First-principles data

rhombohedral BaLi₃P₃Sr₂ [#155]; TPSS (remark: doubtful: it includes the strain energy of another functional's geometry); energy of mixing from LiSrP and LiBaP in the P-6m2 structure: 7.052 meV/atom
rhombohedral Ba₂Li₃P₃Sr [#155]; LDA (remark: doubtful: it includes the strain energy of another functional's geometry); energy of mixing from LiSrP and LiBaP in the P-6m2 structure: 8.728 meV/atom